DFT results

Zr5Sn3 (space group P63/mcm), (11-22) surface by LDA -> surface energy 1.8 J m⁻²
NbNiOs (space group Cmcm, no. 63) by r²SCAN+rVV10 -> magnetization M 0.0 μB per atom
ordered W<sub>0.875</sub>Mo<sub>0.125</sub>Se<sub>2</sub> (0001) (space group P-6m2, no. 187) by the study of adsorption in HSE06+D4 (starting from r²SCAN+rVV10's structures) (remark: on one of two sides that nearly tie) -> adsorption energy E<sub>ads</sub> of CO calculated using HSE06 with the D4 dispersion correction -0.13 eV
CuNiY (110) (space group Pmma, no. 51), spin-paired calculation by r2SCAN -> surface energy 1.4 J m⁻²
V3B2 (space group P4/mbm), interstitial P by r2SCAN (remark: with one B atom pushed out of its site) -> relaxation volume of one P interstitial 16.2 Å³
RuIr7 (space group Fm-3m), (211) surface by r2SCAN -> surface energy 3.1 J m⁻²
Pb5ZrTi4O15 (space group Cmm2), neutral O vacancy, O-rich by r²SCAN+U -> defect formation enthalpy ΔH<sub>f</sub> 5.5 eV
AgBi<sub>5</sub>Nb<sub>4</sub>O<sub>18</sub> (space group Cm, no. 8) by r²SCAN+D4 -> ρ 8.00 g/cm^3, formation energy ΔE<sub>cp</sub> relative to the most competing phases 6 meV atom⁻¹
Br<sub>32</sub>Ga<sub>8</sub>Ge<sub>3</sub>Pt (space group C2/m, no. 12) by rev-vdW-DF2 -> site magnetic moment (max.) 1.05 Bohr magnetons, net magnetization 0.02 T
S<sub>4</sub>Sc<sub>5</sub>Si (space group I4/m, no. 87), N interstitial by r2SCAN -> N–host binding energy for a single guest atom 0.27 eV, relaxation volume of one N interstitial 10.1 Å³, M<sub>tot</sub>(host cell + one N atom) − M<sub>tot</sub>(host cell) 0.00 Bohr magnetons
Bi<sub>2</sub>Se<sub>2</sub>Te (0001) (space group R3m, no. 160) by r²SCAN+rVV10 -> surface energy 0.2 J m⁻²
BiS<sub>6</sub>Y<sub>3</sub> (space group P2<sub>1</sub>/m, no. 11) by r2SCAN -> heat of formation -1.9 eV/atom
BiO<sub>4</sub>Zr (01-1) (space group P-1, no. 2) by r2SCAN -> surface energy 0.7 J m⁻²
AcLiN (space group P4/nmm, no. 129) by r2SCAN -> magnetization M 0.0 μB per atom
β-WB (space group Cmcm), face: (0 1 0), rich: B by r2SCAN -> (010) surface energy γ for the lowest-energy termination at the boron-rich limit 2.60 J m⁻², WF of the (010) termination with the lowest surface energy at the B-rich chemical potential limit 4.55 eV
AlLaPt (space group Pnma, no. 62) by r2SCAN -> rigidity modulus 29 GPa, Young's modulus 80 GPa
C<sub>2</sub>N<sub>2</sub>Se (space group Cmce, no. 64), Sb incorporated on the Se sublattice by the study of a defect (r²SCAN+rVV10, against HSE06's band edges) -> E<sub>f</sub>(defect) at E<sub>F</sub> = (E<sub>V</sub> + E<sub>C</sub>)/2 for the most favorable chemical potentials 1.06 eV
CrGe3S8F48 (space group C2/m) by HSE06 -> calculated E<sub>gap</sub> 3.4 eV
BiMg2VO6 (space group Cmcm) by HSE06 -> electronic part of the relative permittivity (ε<sub>el</sub>) 3.52, lowest zone-center optical phonon frequency 19 cm^-1, highest Γ-point phonon frequency including LO–TO splitting 1011 cm^-1
AsErSeZn (space group P4/nmm, no. 129) by r2SCAN -> heat of formation -1.2 eV/atom
YIr3B2 (space group P6/mmm) by r2SCAN -> heat of formation -0.8 eV/atom
AsCaCoH (space group P4/nmm, no. 129) by r2SCAN -> rigidity modulus 50 GPa, Young's modulus 121 GPa
B<sub>2</sub>GaLi<sub>3</sub>O<sub>6</sub> (space group P-1, no. 2) by r2SCAN -> magnetization M 0.0 μB per atom
GeN<sub>2</sub>Sr (space group P2<sub>1</sub>/c, no. 14) by r²SCAN+rVV10 -> magnetization M 0.0 μB per atom
Ca<sub>2</sub>MnPt<sub>2</sub> (space group Immm, no. 71) by r2SCAN -> magnetization M 0.0 μB per atom
CoO<sub>2</sub> (space group C2/m, no. 12) by r²SCAN+U -> O vacancy formation energy E<sub>vac</sub> at the surface 0.08 eV
gamma′-GaNi<sub>3</sub> (111), sites: 1 by RPA, on RPBE's structures -> RPA adsorption energy of H -0.58 eV
CuILa (space group C2/m, no. 12) by r²SCAN+rVV10 -> V/N 31 Å3/atom
Ba<sub>2</sub>S<sub>2</sub>Se<sub>2</sub>Si (101) (space group P2<sub>1</sub>/m, no. 11) by r2SCAN -> surface energy 0.3 J m⁻²
AsTeS2 (space group P1) by DD-RSH-CAM with spin-orbit coupling -> calculated smallest vertical gap relative to the band gap E<sub>g</sub>, both from DD-RSH-CAM 0.36 eV
MoTaTe<sub>4</sub> (space group Pmn2<sub>1</sub>, no. 31) by r²SCAN, with faces that a learned potential relaxed and DFT didn't -> formation energy of a 5 nm nanoparticle from MLIP-relaxed slabs (no DFT relaxation) -0.235 eV/atom
beta-CdP2 (space group P43212), Cr on P's site by the study of a defect (r²SCAN, along one configuration coordinate) -> full width at half-maximum (FWHM) of the defect-related PL band at 300 K 0.32 eV, total Huang-Rhys (HR) factor of the defect centre 13.9